compound	case	method	remark	result
fluorine-terminated m-HfO2(-111) with a F surface density of 18.3 nm⁻²	ligand transfer F* + NbCl5 → Cl* + NbFCl4, which hands Cl to a top Hf atom (originally bonded to 5 F and 3 O), A = 1.31 nm² per surface cell	transition-state theory on ωB97M-V//r²SCAN+rVV10	r2SCAN+rVV10 missed its lab check on barriers; a higher saddle may lie on the way; the products lie above the transition state; the starting site has a lower form; the surface is metastable, as it has a lower form	common logarithm of the reaction frequency per free site in s⁻¹ at 150 °C, gas supplied at 1 Torr 1.4; common logarithm of the reaction frequency per free site in s⁻¹ at 250 °C, gas supplied at 1 Torr 1.0; common logarithm of the reaction frequency per free site in s⁻¹ at 350 °C, gas supplied at 1 Torr 0.7; base-10 logarithm of the forward rate constant in s⁻¹ at 150 °C, with the adsorbed state as the initial state 3.5; base-10 logarithm of the forward rate constant in s⁻¹ at 250 °C, with the adsorbed state as the initial state 5.2; base-10 logarithm of the forward rate constant in s⁻¹ at 350 °C, with the adsorbed state as the initial state 6.3
OH-covered a-SiO2 with 4.1 OH nm⁻²	reaction O-Si(SiCl3)Cl2* + H2O → O-Si(SiCl3)Cl(OH)* + HCl (co-reactant's ligand exchange; following O-H* + Si2Cl6 → O-Si(SiCl3)Cl2* + HCl; the grafted Si is bonded to one O of the surface; SiCl3 = trichlorosilyl), lateral cell area of 1.45 nm²	transition-state theory on ωB97M-V//r²SCAN+rVV10 with a CCSD(T) cluster correction	r2SCAN+rVV10 missed its lab check on barriers; a higher saddle may lie on the way; one patch of a glass that a learned potential made	log10 of the number of barrier crossings per second per free site from the gas at 1 Torr, 100 °C -3.0; log10 of the number of barrier crossings per second per free site from the gas at 1 Torr, 200 °C -2.2; log10 of the number of barrier crossings per second per free site from the gas at 1 Torr, 300 °C -1.7; log10 of the number of barrier crossings per second per free site from the gas at 1 Torr, 400 °C -1.3; base-10 logarithm of the rate constant (s⁻¹) at 100 °C, with the adsorbed state as the initial state 1.8; base-10 logarithm of the rate constant (s⁻¹) at 200 °C, with the adsorbed state as the initial state 3.7
Si(001)-2x1:F	reaction H2(g) + F* → H* + HF(g) (exchange with a surface group; the two bonds swap partners) at a surface Si atom, lateral cell area of 2.36 nm²	transition-state theory on rev-vdW-DF2//r²SCAN+rVV10	not checked against measurements	log10 of the number of barrier crossings per second per free site from the gas at 1 Torr, 400 °C -10.4; log10 of the number of barrier crossings per second per free site from the gas at 1 Torr, 600 °C -7.1; log10 of the number of barrier crossings per second per free site from the gas at 1 Torr, 800 °C -4.9; log10 of the number of barrier crossings per second per free site from the gas at 1 Torr, 1000 °C -3.5
4H-SiC (000-1) surface with the remaining sites H-covered	reaction SiH3CH3(g) → SiH2CH3* + H* (dissociative adsorption) at two neighbouring top atoms (bare C and bare C), lateral cell area of 0.98 nm²	transition-state theory on r²SCAN+rVV10	this method missed its lab check on barriers; a spin crossing wasn't calculated; its electronic state is in doubt	log10 of the number of barrier crossings per second per free site from the gas at 1 Torr, 1100 °C 2.4; log10 of the number of barrier crossings per second per free site from the gas at 1 Torr, 1350 °C 2.5; log10 of the number of barrier crossings per second per free site from the gas at 1 Torr, 1600 °C 2.6
Ge(110) surface with its remaining dangling bonds terminated by H	reaction SiH4(g) → SiH3* + H* (dissociative adsorption) at two bonded surface atoms (bare Ge and bare Ge), lateral cell area of 1.36 nm²	transition-state theory on r²SCAN+rVV10	this method missed its lab check on barriers	log10 of the number of barrier crossings per second per free site from the gas at 1 Torr, 300 °C -1.3; log10 of the number of barrier crossings per second per free site from the gas at 1 Torr, 400 °C -0.7; log10 of the number of barrier crossings per second per free site from the gas at 1 Torr, 500 °C -0.2; base-10 logarithm of the rate constant (s⁻¹) at 300 °C, with the adsorbed state as the initial state 5.5; base-10 logarithm of the rate constant (s⁻¹) at 400 °C, with the adsorbed state as the initial state 6.4; base-10 logarithm of the rate constant (s⁻¹) at 500 °C, with the adsorbed state as the initial state 7.0
unmodified anatase TiO2(101)	etch step HF(g) → F (on 1 Ti) + H (on 1 O) (HF splitting its H-F bond, starting over Ti and O), A = 1.16 nm² per surface cell	transition-state theory on ωB97M-V//r²SCAN+rVV10	not checked against measurements	common logarithm of the reaction frequency per free site in s⁻¹ at 600 °C, gas supplied at 1 Torr 4.9; base-10 logarithm of the forward rate constant in s⁻¹ at 25 °C, with the adsorbed state as the initial state 9.6; base-10 logarithm of the forward rate constant in s⁻¹ at 250 °C, with the adsorbed state as the initial state 10.7; base-10 logarithm of the forward rate constant in s⁻¹ at 600 °C, with the adsorbed state as the initial state 11.4
AlN(0001)-2x2 (clean, with Al adatoms)	reaction SiH4(g) → SiH3* + H* (dissociative adsorption; SiH3 goes to the Al adatom and H to the Al rest atom) at an adatom and the nearest rest atom (bare Al and bare Al), lateral cell size 1.00 nm²	transition-state theory on rev-vdW-DF2//r²SCAN+rVV10	r2SCAN+rVV10 missed its lab check on barriers; other bonds change too	log10 of the number of barrier crossings per second per free site from the gas at 1 Torr and 1100 °C 4.1; log10 of the number of barrier crossings per second per free site from the gas at 1 Torr and 1350 °C 4.1; log10 of the number of barrier crossings per second per free site from the gas at 1 Torr and 1600 °C 4.0
(100)-(2×1) Si0.5Ge0.5 with one H on each dimer atom	etch step (*Ge)2(*SiH)GeF + HF(g) → (*Ge)(*SiH)GeF2 + *GeH (HF breaking the Ge-Ge back bond), A = 1.22 nm² per surface cell	transition-state theory on RPBE//r²SCAN+rVV10	r2SCAN+rVV10 missed its lab check on barriers; one random arrangement of the alloy	common logarithm of the reaction frequency per free site in s⁻¹ at 25 °C, gas supplied at 1 Torr -20.9; common logarithm of the reaction frequency per free site in s⁻¹ at 250 °C, gas supplied at 1 Torr -10.7; common logarithm of the reaction frequency per free site in s⁻¹ at 600 °C, gas supplied at 1 Torr -5.1; base-10 logarithm of the forward rate constant in s⁻¹ at 25 °C, with the adsorbed state as the initial state -13.8
otherwise H-covered GaN(0001)	reaction InCH3(g) + NH2* → NH(InH(CH3))* (insertion in a surface bond) at a surface Ga atom, H on three top atoms in four, a neighbouring Ga bears H, 1.05 nm² cell	transition-state theory on r²SCAN+rVV10	not checked against measurements; the surface rearranged as it relaxed	log10 of the number of barrier crossings per second per free site from the gas at 1 Torr, 1100 °C 1.8; base-10 logarithm of the rate constant (s⁻¹) at 700 °C, with the adsorbed state as the initial state -1.5; base-10 logarithm of the rate constant (s⁻¹) at 900 °C, with the adsorbed state as the initial state 1.1; base-10 logarithm of the rate constant (s⁻¹) at 1100 °C, with the adsorbed state as the initial state 2.9
Si(001)-(2×1) with spectator H adatoms and a single Sn atom buried directly below the reaction site	reaction Si2H6(g) → SiH3* + SiH3* (dissociative adsorption) at the two atoms of one dimer (bare Si and bare Si), lateral cell area of 2.36 nm²	transition-state theory on RPBE//r²SCAN+rVV10	r2SCAN+rVV10 missed its lab check on barriers	log10 of the number of barrier crossings per second per free site from the gas at 1 Torr, 400 °C -3.2; log10 of the number of barrier crossings per second per free site from the gas at 1 Torr, 600 °C -1.9; log10 of the number of barrier crossings per second per free site from the gas at 1 Torr, 800 °C -1.1; log10 of the number of barrier crossings per second per free site from the gas at 1 Torr, 1000 °C -0.5
β-Si3N4(10-10) slab capped with 4.5 NH2/nm² and 4.5 NH/nm²	etch step (*N)3Si(NH2) + HF(g) → (*N)2SiF(NH2) + *NH (HF breaking the Si-N back bond, with a neighbouring group of the surface as the proton's relay), 1.32 nm² slab model	transition-state theory on HSE06-D3(BJ)//r²SCAN+rVV10 with a ωB97M-V cluster correction	r2SCAN+rVV10 missed its lab check on barriers	decadic logarithm of the barrier-crossing frequency per vacant site in s⁻¹ from the gas at 1 Torr and 250 °C -9.4; decadic logarithm of the barrier-crossing frequency per vacant site in s⁻¹ from the gas at 1 Torr and 600 °C -4.6; log10 of the forward rate constant (s⁻¹) at 25 °C, starting from the adsorbed reactant -21.3; log10 of the forward rate constant (s⁻¹) at 250 °C, starting from the adsorbed reactant -6.7; log10 of the forward rate constant (s⁻¹) at 600 °C, starting from the adsorbed reactant 1.1
α-AlF3(01-12) at its fivefold site	ligand transfer F* + SiCl2(CH3)2 → Cl* + SiFCl(CH3)2, which hands Cl to a top Al atom (originally bonded to 5 F), 1.92 nm² cell	transition-state theory on HSE06-D3(BJ)//r²SCAN+rVV10	r2SCAN+rVV10 missed its lab check on barriers; the products lie above the transition state	common logarithm of the reaction frequency per free site in s⁻¹ at 350 °C, gas supplied at 1 Torr 4.0; base-10 logarithm of the forward rate constant in s⁻¹ at 150 °C, with the adsorbed state as the initial state 7.4; base-10 logarithm of the forward rate constant in s⁻¹ at 250 °C, with the adsorbed state as the initial state 8.3; base-10 logarithm of the forward rate constant in s⁻¹ at 350 °C, with the adsorbed state as the initial state 8.9